[HSE06] an As dangling bond (backed by two Ga and one As) with added OH near the interface of Al2O3 on As-terminated GaAs(001), 1.2 Å into the GaAs from interface 2, the lower As-terminated (001) face of GaAs against Al2O3 (remark: one site in one model; the passivant also bonds to other atoms): net spin magnetic moment in charge state -1 = 1 μB, largest local magnetic moment by Hirshfeld analysis, on As, charge state -1 = 0.29 μB
[r2SCAN] Ti5Si3 in No. 193, vacancy-assisted Cd migration, on Ti's site, paired with a vacancy of Ti (remark: not checked against measurements; an upper bound; activation energies built on it missed their lab check): E_m along [001] = 2.81 eV, upper bound on the migration barrier for three-dimensional diffusion = 3.62 eV, energy of the highest solute–vacancy exchange transition state above the lowest-energy solute–vacancy pair = 1.13 eV
[HSE06 on r²SCAN geometries] a-In-Zn-O (cation ratio In:Zn = 5:1), O atom (bonded to 4 In at 2.12 to 2.38 Å), defect-free, quenched sample 6 (remark: such values missed their lab check; a learned potential made the glass): nuclear quadrupole coupling constant C_Q of ¹⁷O = -2.21 MHz
[r²SCAN molecular dynamics] Si0.5Ge0.5(100)-(2×1), with one H on each dimer atom, then modified (H replaced by Cl: 6.5 per nm²), recoil ejection of GeCl from the surface, kick along the outward normal to the group GeCl as a whole, which has 3 Ge-Si bonds to the surface and whose Ge lies 2.09 Å below the highest atom, 1.22 nm² cell at 0 K, one trajectory after a recoil of 7.902 eV: maximum retarding force on the recoiling GeCl fragment = 4.10 eV/Å, GeCl height relative to its initial position at maximum force = 1.13 angstrom, angle between the GeCl velocity and the surface normal at the moment of escape = 36 °, E_∥ of GeCl as it clears the surface = 0.19 eV, KE_rot + KE_vib of GeCl as it clears the surface = 0.16 eV, E_kin of the slab at the instant the ejected GeCl clears the surface = 1.15 eV
[r²SCAN+rVV10] amorphous SiO2 with 4.1 F per nm², etch step (*O)SiF3 + H2O(g) → *OH + SiF3(OH)(g) (H2O breaking the last Si-O back bond; once the site has reacted with 2 HF), at the Si that starts bonded to F at 1.56, F at 1.57, F at 1.57 and O at 1.60 Å, whose 1.60 Å bond breaks, 1.45 nm² cell (remark: one patch of a glass that a learned potential made; one site of one small amorphous model; the surface is metastable, as it has a lower form): zero-point vibrational energy (ZPVE) correction to the barrier height from the adsorbed state = -0.09 eV, ZPE(TS) − ZPE(separated reactants) = 0.01 eV, ZPE correction to the reactant adsorption energy = 0.09 eV, ΔE_ZPE (separated reactants → separated products) = 0.03 eV
[r²SCAN on HSE06 geometries] 4H-SiC, Cl(C)–B(Si) complex, 4H polytype, charge +1, spin 1/2, on the hexagonal site of C and the quasi-cubic site of Si, about C1 symmetry: summed spin population Σρ(B) = 0.02 electrons, summed spin population Σρ(C) = 0.27 electrons, summed spin population Σρ(Cl) = 0.02 electrons, summed spin population Σρ(Si) = 0.69 electrons
[HSE06 on r²SCAN geometries] InGaZnO4 (amorphous, low density, 4.75 g/cm³), In atom (neighbours O at 2.05, 2.15 and 2.18 Å; nearest metal Zn at 2.98 Å; 2.11 Å from the defect) with the most spin in its sphere at an O vacancy holding one H (charge 0; as H on metal; the missing O was bonded to 2 In and 1 Zn; nearest metals In at 2.1 Å, Zn at 2.5 Å, In at 2.5 Å, Zn at 2.6 Å and Zn at 3.7 Å) (remark: a learned potential made the glass; this form is never the stable one in HSE06): N_s↑ − N_s↓ in the atom's PAW sphere = 0.266 electrons, on-site p spin magnetisation within the PAW radius = 0.095 electrons, n_d↑ − n_d↓ in the atom's PAW sphere = -0.001 electrons
[HSE06] In vacancy decorated with 2 H atoms near the amorphous HfO2/amorphous In2O3 interface, 0.8 Å into the amorphous In2O3 from interface 1 (remark: one site in one model; a metastable level; the glass itself may hold the carrier; involves a charge at which the stack's own anions bond to each other; this method missed its lab check): ε(+1/0) − E_VBM, a-In2O3 = 1.50 eV
[r²SCAN+rVV10 on rev-vdW-DF2 geometries] bare hexagonal La2O3(0001), ordered monolayer of the phosphonic acid C12H27O3P (R-PO(OH)2 → RPO3H* + H*, R = dodecyl, H* on a surface anion) (remark: not checked against measurements; a small difference, which magnifies errors; at one density or more, protons moved, so the layer isn't quite the equation's product; at one density or more, includes a rearrangement of the surface): ΔE per added molecule (2.99 → 3.74 molecules/nm², ΔE < 0 favorable) = -4.5 eV, ΔE per added molecule (3.74 → 4.99 molecules/nm², ΔE < 0 favorable) = -0.2 eV
[r2SCAN] Ti substituting for Al at the coincidence interface of Al-terminated θ-CuAl2(001) with Ti(0001), one solute atom per 1.08 nm², matched at 3:15 surface cells, rotated by 15°, Ti strained by 0.1% and -3.6% (remark: this method missed its lab check; an idealized interface, with no sites tried inside the Ti; the partner has distorted; the host has moments that may be an artifact; the interface was relaxed in a higher electronic state; the conductor would break within itself first; the fracture surfaces are metastable): Rice-Wang strengthening energy per solute atom (positive = strengthening, negative = embrittling), solute remaining on the CuAl2 surface = 0.28 eV, ΔW_sep/A, solute on the CuAl2 fracture surface = 0.04 J/m²
[PBE0-D3(BJ)/SMD//B3LYP-D4] breaking of the silicon-hydrogen bond in SiH(GeH3)(OH)-H (a molecular model of SiGe) by the F⁻ ion in water, 3 further explicit waters, etchant at 1 mol/L, associative path (remark: this method missed its lab check): complexation free energy at 25 °C (reactant complex minus separated reactants) = 11.4 kJ mol⁻¹, relative free energy ΔG of the adduct IM1 at 25 °C (separated reactants taken as zero) = 34.6 kJ mol⁻¹, Gibbs free energy change at 25 °C from the separated reactants to the second intermediate, with the bond broken and a new group bonded to the central atom = 73.8 kJ mol⁻¹, Gibbs free energy of TS3 (2 H transfers) relative to the separated reactants at 25 °C = 73.9 kJ mol⁻¹, ΔG of the product complex vs. separated reactants (25 °C) = -39.7 kJ mol⁻¹
[HSE06] Ga_i at the a-SiO2/a-InGaZnO4 interface (model no. 2), 2.3 Å into the amorphous SiO2 from interface 2, bonded to 4 O at charge +3, bonded to 1 O at charge +1 (remark: one site in one model; not converged with the cell's size; its depth differs with its charge; this method missed its lab check): ε(+3/+1) − E_VBM, a-InGaZnO4 = 2.31 eV, conduction band minimum of amorphous InGaZnO4 minus the (+3/+1) charge transition level = 0.32 eV, ε(+3/+1) − E_VBM, a-SiO2 = 3.16 eV, conduction band minimum of amorphous SiO2 minus the (+3/+1) charge transition level = 4.31 eV
[HSE06] an O vacancy with added 2 F near the interface of amorphous HfO2 on amorphous SiO2, 2.7 Å into the amorphous HfO2 from interface 1 (remark: one site in one model; includes a wider rearrangement of the stack; a lower structure may be missing; not checked against measurements): ΔE of the passivation reaction with F2 molecules as reference, E_F = midgap of a-HfO2 (ΔE < 0 exothermic) = -7.55 eV, ΔE for passivation by 2 HF with H2 released, negative if exothermic, E_F at mid-gap of a-HfO2 = -1.74 eV
[r2SCAN] Ru in the Σ5 (001) twist grain boundary of FCC Ir, substituting on the most open Ir site, one solute atom per 0.74 nm² (remark: this method missed its lab check): impurity segregation energy with respect to the substitutional position in bulk Ir (negative = attractive) = 0.20 eV
[r2SCAN] ordered Hf0.5Zr0.5O2 in No. 7, Mg(Hf)–C(O) complex, an ordered alloy, in its lowest form at each charge (remark: not checked against measurements): V_rel (q = +2, E_F = VBM) = 4.4 Å3, relaxation volume in charge state +2 with the Fermi level at the conduction band minimum = 8.5 Å3, strain derivative of the defect formation energy, dE_f/dε, for biaxial tension in the (001) plane, q = +2, E_F at the VBM = -69 meV/%, dE^f/dε under [100] uniaxial tension, charge state +2, E_F = E_V = -24 meV/%
[HSE06] cubic Y2O3, Ti(Y) defect, charge 0, spin 1/2, on the Y site with 6 O at a mean 2.28 Å, about S6 symmetry, nucleus: Ti with 6 O at 2.14 to 2.16 Å, part of the defect and with the most spin (remark: transition-metal guests' couplings missed their lab check; the orbital term is left out, and may be large): axial component of the ⁴⁷Ti hyperfine tensor, (A∥ − a_iso)/2 = -16.6 MHz
[r2SCAN] GaN, Zn(Ga)–F(N) complex, charge -1: Q_Ga (Bader, single atom at r = 2.3 Å from the defect centre) = 1.35 e, Q_N (Bader, single atom at r = 2.5 Å from the defect centre) = -1.59 e, Ga QTAIM charge (single atom, 2.5 Å from the defect centre, lower-valued of 2 site types there) = 0.95 e, partial charge q from Bader analysis of one Ga atom 2.5 Å away from the defect center, the higher in signed value of 2 types there = 1.67 e, Q_N (Bader, single atom at r = 2.7 Å from the defect centre) = -1.60 e, Q_N (Bader, single atom at r = 2.8 Å from the defect centre) = -1.60 e
[ωB97M-V/SMD//B3LYP-D4] aqueous cleavage of the Si-H bond of SiH-H on an edge of a ten-atom cage cut from silicon and capped with H, as on a (100) face (a cluster model of silicon) by water (helped by NH3), 3 further explicit waters, etchant at 1 mol/L, associative path (remark: this method missed its lab check): ΔG‡(25 °C, largest rise from reactants or any earlier minimum) = 95.7 kJ mol⁻¹, log10 of the reaction rate per bond in 1/s from the Eyring equation at 25 °C with 1 M etchant = -4.0, log10 k_Eyring (second order, per bond, k in L mol⁻¹ s⁻¹, dilute limit, 25 °C) = -4.0
[r2SCAN] a-In-Ga-O (cation ratio In:Ga = 1:1), O atom (bonded to 3 In at 2.07 to 2.11 Å), defect-free, quenched sample 7 (remark: such values missed their lab check; a learned potential made the glass): nuclear quadrupole coupling constant C_Q of ¹⁷O = 4.19 MHz, asymmetry parameter η of the electric field gradient tensor = 0.39
[HSE06 on r²SCAN geometries] Si in No. 227, substitutional Re on the Si site at the 90° Shockley partial dislocation, Burgers vector 1/6⟨112⟩, line along ⟨110⟩, glide plane (111), core structure: glide set, with the single-period reconstruction, one defect per 15.4 Å of line (remark: not checked against measurements): stable q (core site, E_F − E_V = E_g/2) = -1 e, most stable charge state in the bulk with the Fermi level at mid-gap = -1 e, core-site defect level (0/-1) above bulk E_v = 0.47 eV, 0/-1 charge-state transition energy in the bulk crystal, away from the dislocation, referenced to the bulk valence band edge = 0.48 eV
[RPBE-D3//r²SCAN+rVV10] SiMe3Cl adsorbed on amorphous Si3N4 with 4.3 F and 4.3 NH per nm², coverage 0.86 per nm², intact (remark: not checked against measurements; one small patch, and a learned potential made the glass; the surface is metastable, as it has a lower form): adsorption energy (negative if bound) = -0.64 eV
[r²SCAN+rVV10//rev-vdW-DF2] CF4 on Rh(100) (remark: the same calculation in rev-vdW-DF2 missed its lab check): adsorption energy E_ads (negative = bound) = -0.24 eV, formation energy taking HF(g), CH4(g) and H2(g) as reference states = 2.29 eV
[PBEsol] amorphous HfO2 with 6.7 OH/nm², band of the O-H stretch of hydrogen-bonded OH bonded to two Hf (the lower in wavenumber of 2 such; one mode per cell) at the reacting site after the step O-HfCl3* + H2O → O-HfCl2(OH)* + HCl (earlier: HfCl4 binds at O-H and loses Cl as HCl), 1.2 nm² cell (remark: one small patch, and a learned potential made the glass; the product may have lower forms): average length of the stretching bonds = 1.054 angstrom
[binary-encounter-Bethe (BEB) theory on G0W0 levels//ωB97X-D3(BJ)] gaseous ZnEtF, name: ethylfluorozinc (remark: this method missed its lab check): maximum total electron-impact ionization cross section = 9.88 Å²
[LAK on r²SCAN geometries] amorphous In-Ga-Zn oxide (In:Ga:Zn = 3:1:2), In atom (bonded to 6 O; 3.89 Å from the defect) at an O vacancy holding one H (charge +1; as H on metal; the missing O was bonded to 1 In and 2 Zn; nearest metals Zn at 1.9 Å, Zn at 2.0 Å, In at 2.1 Å, In at 3.3 Å and Ga at 3.4 Å) (remark: such values missed their lab check, which had only other elements; a learned potential made the glass): ¹¹⁵In quadrupole coupling C_Q (eQV_zz/h) = -106 MHz
[r2SCAN] α-Al2O3, C(O)–C(O) complex, in its lowest form at each charge (remark: not checked against measurements): V_rel (q = +1, E_F = VBM) = 10.1 Å3, relaxation volume in charge state +1 with the Fermi level at the conduction band minimum = 18.1 Å3
[HSE06] AlN, Ti(Al)–O(N) complex, charge +1, spin 1/2, about Cs symmetry, nucleus: Ti with 3 N at 1.94 to 2.07 Å and 1 O at 2.10 Å, part of the defect and with the most spin (remark: transition-metal guests' couplings missed their lab check; much of the isotropic part may be the PAW potential's error; the orbital term is left out, and may be large): ⁴⁷Ti hyperfine matrix eigenvalue with the smallest absolute value = 16.3 MHz, principal titanium-47 hyperfine parameter of intermediate magnitude = 33.3 MHz, principal value of A(⁴⁷Ti) with the largest magnitude = 72.7 MHz, core correction A_1c to the isotropic ⁴⁷Ti HFCC = 56.5 MHz
[r2SCAN] (Sc, V)-codoped t-HfO2 (P42/nmc) with dopants on 9.38% and 9.38% of cation sites, respectively, stress-free, one quasi-random Hf26Sc3V3O64 cell (remark: the same calculation in r2SCAN+rVV10 missed its lab check; the tetragonal cell is distorted, and is tetragonal only on average): energy above the polar orthorhombic phase (Pca2_1) = -4.6 meV per formula unit
[r2SCAN] amorphous indium gallium zinc oxide with an atomic ratio of In:Ga:Zn = 1:2:1, 18 Zn atoms, defect-free, quenched sample 6 (remark: not checked against measurements; a learned potential made the glass): SD over atoms of the Zn 1s chemical shift (initial state) = 0.29 eV, most negative deviation of the initial-state zinc 1s binding energy from its mean = -0.68 eV, highest Zn 1s binding energy shift from the atoms' average in the initial-state approximation = 0.63 eV
[HSE06 on r²SCAN geometries] a-In-Ga-O (cation ratio In:Ga = 1:2), O atom (bonded to 2 In and 1 Ga; 3.25 Å from the defect) at interstitial H (charge -1; as a hydroxyl; nearest metals Ga at 2.5 Å, In at 2.6 Å, Ga at 2.8 Å, In at 2.9 Å and Ga at 2.9 Å) (remark: such values missed their lab check; a learned potential made the glass; metals trap two of the electrons, and in HSE06 such forms are almost never as stable as charge +1; includes a lasting rearrangement of the glass): nuclear quadrupole coupling constant C_Q of ¹⁷O = -3.18 MHz
[PBEsol] hydroxylated monoclinic ZrO2(001), with 7.5 bridging OH per nm², band of the umbrella of CH3 bonded to Si (3 modes per cell) at the reacting site after the step O-H* + SiMe3(NMe2) → O-SiMe3* + HNMe2, 1.1 nm² cell (remark: not checked against measurements; the product may have lower forms; rough, from few k-points): integrated IR absorption intensity per cell, summed over both in-plane polarisations = 110 km/mol
[r2SCAN] Si substituting for Ru at the coincidence interface of RuAl(110) with Si-terminated 3C-SiC(111), substituting on the most compressed Ru site, one solute atom per 1.64 nm², matched at 13:20 surface cells, rotated by 16.1°, SiC strained by 0.8% and -1.3% (remark: not checked against measurements; an idealized interface, with no sites tried inside the SiC; the host has moments that may be an artifact): energy of the segregated solute minus that of the solute on a substitutional site in bulk RuAl = 0.27 eV